At the rigid-ion Morse (force field) level, CaGe4O9 (space group No. 5) (+0.5% biaxial strain in the (010) plane) shows a V/N of 12.9 Å3/atom.

According to PBEsol, NaCaIrH6 (space group P4/nmm) (+0.8% biaxial strain in the (001) plane) has a conduction-band effective mass of 0.52 mₑ.

At the BEEF-vdW level, CaInF6 (space group No. 225) (-1.5% biaxial strain in the (001) plane) (remark: doubtful: the average over energy may be far from the value at the Fermi level itself, and can even change the other way) shows a density of electronic states g(E) within roughly 0.2 eV on either side of the Fermi level of 1.710 states/eV per atom.

At the BEEF-vdW level, DyCuPb (space group No. 216) shows a density of electronic states g(E) within roughly 0.4 eV on either side of the Fermi level of 1.733 states/eV per atom, a spin polarization around the Fermi energy of -81.33 % and a largest local spin magnetic moment μ_spin of 4.574 μ_B.

At the r2SCAN level, Ba2SrTa2O8 (space group R-3m) (on the lattice of Ba2SrV2O8) shows a conduction-band effective mass of 0.45 mₑ.

According to CHGNet 0.3.0 (machine-learned potential), TaCoNi2 (space group No. 38) (+3% biaxial strain in the (001) plane) has a V/N of 12.5 Å3/atom.

At the PBEsol level, LuAlB2O6 (space group No. 148) (+2.4% biaxial strain in the (0001) plane) shows a theoretical Eg of 5.52 eV.

At the r2SCAN level, CaOsCoC2 (space group No. 119) shows a density of electronic states g(E) within roughly 0.2 eV on either side of the Fermi level of 0.429 states/eV per atom, a G_VRH of 44.09 GPa, a VRH Young's modulus of 119.0 GPa, an elastic tensor component C11 of 274.0 GPa, an elastic tensor component C12 of 142.8 GPa and an elastic tensor component C13 of 58.28 GPa.